formula & symmetry & functional & result \\
\hline
La$_{3}$AsNS & P2$_{1}$/m & r²SCAN+rVV10 & plasma frequency ω$_{p}$ 2.18 eV; square root of the mean-square Fermi velocity 3.70 ×10⁵ m/s; ρ$_{0}$ × λ 42.6 ×10⁻¹⁶ Ω m²; lowest Drude plasma frequency 1.78 eV; largest principal value of ω$_{p}$ 2.41 eV; resistivity–mean free path product along the best axis 37.0 ×10⁻¹⁶ Ω m² \\
YRh$_{3}$Si$_{2}$ & P6/mmm & DFT (r2SCAN) & plasma frequency ω$_{p}$ 4.94 eV; square root of the mean-square Fermi velocity 7.79 ×10⁵ m/s; ρ$_{0}$ × λ 17.0 ×10⁻¹⁶ Ω m²; lowest Drude plasma frequency 2.83 eV; largest principal value of ω$_{p}$ 7.56 eV; resistivity–mean free path product along the best axis 8.03 ×10⁻¹⁶ Ω m² \\
Rb2BaBi2O7 & I4/mmm & DFT (r2SCAN) & plasma frequency ω$_{p}$ 0.81 eV; square root of the mean-square Fermi velocity 1.43 ×10⁵ m/s; ρ$_{0}$ × λ 173 ×10⁻¹⁶ Ω m²; lowest Drude plasma frequency 0.15 eV; largest principal value of ω$_{p}$ 0.99 eV; resistivity–mean free path product along the best axis 120 ×10⁻¹⁶ Ω m² \\
Y$_{3}$PtIn$_{5}$ & P-62m & DFT (r2SCAN) & plasma frequency ω$_{p}$ 2.30 eV; square root of the mean-square Fermi velocity 4.22 ×10⁵ m/s; ρ$_{0}$ × λ 41.3 ×10⁻¹⁶ Ω m²; lowest Drude plasma frequency 2.11 eV; largest principal value of ω$_{p}$ 2.39 eV; resistivity–mean free path product along the best axis 40.3 ×10⁻¹⁶ Ω m² \\
Ag$_{2}$GaSnS$_{4}$ & I-4 & DFT (r2SCAN) & plasma frequency ω$_{p}$ 0.95 eV; square root of the mean-square Fermi velocity 1.78 ×10⁵ m/s; ρ$_{0}$ × λ 127 ×10⁻¹⁶ Ω m²; lowest Drude plasma frequency 0.89 eV; largest principal value of ω$_{p}$ 0.97 eV; resistivity–mean free path product along the best axis 122 ×10⁻¹⁶ Ω m² \\
L21 TiMnRh$_{2}$ & - & DFT (r2SCAN) & plasma frequency ω$_{p}$ 3.20 eV; square root of the mean-square Fermi velocity 4.36 ×10⁵ m/s; ρ$_{0}$ × λ 22.7 ×10⁻¹⁶ Ω m²; charge-current spin polarization P$_{j}$ 43 % \\
Yb$_{5}$Si$_{3}$ & P6$_{3}$/mcm & DFT (r2SCAN) & plasma frequency ω$_{p}$ 0.79 eV; square root of the mean-square Fermi velocity 0.42 ×10⁵ m/s; ρ$_{0}$ × λ 61.3 ×10⁻¹⁶ Ω m²; lowest Drude plasma frequency 0.64 eV; largest principal value of ω$_{p}$ 1.02 eV; resistivity–mean free path product along the best axis 47.3 ×10⁻¹⁶ Ω m² \\
Y$_{2}$TiTaSi$_{2}$ & P-4m2 & DFT (r2SCAN) & plasma frequency ω$_{p}$ 2.62 eV; square root of the mean-square Fermi velocity 3.20 ×10⁵ m/s; ρ$_{0}$ × λ 23.7 ×10⁻¹⁶ Ω m²; lowest Drude plasma frequency 0.44 eV; largest principal value of ω$_{p}$ 3.20 eV; resistivity–mean free path product along the best axis 16.0 ×10⁻¹⁶ Ω m² \\